Computed values

When Ca2MgZnN (space group P4/mmm) is calculated with r²SCAN, the lattice constant a is 4.925 Å, the cell length c is 4.207 Å, the crystallographic density Dx is 2.992 g/cm³ and the mean distance to the closest neighbouring atom is 2.474 Å.
When SnSi5N8 (space group Pm) is calculated with HSE, the theoretical Eg^dir is 4.832 eV and the median optical transition energy is 11.14 eV.
We ran GGA-PBEsol on silver indium diselenide (space group R-3m, no. 166) and found that its density of states within about 0.2 eV of the Fermi energy is 0.371 states/eV per atom and its mean magnitude of the group velocity on the Fermi surface is 4.723 10⁵ m/s.
When Co2 Ni3 (space group C2/c, no. 15) is calculated with MEAM (force field), the wavenumber of the lowest-lying optical phonon at the Brillouin zone centre (negative if imaginary) is 157.7 1/cm.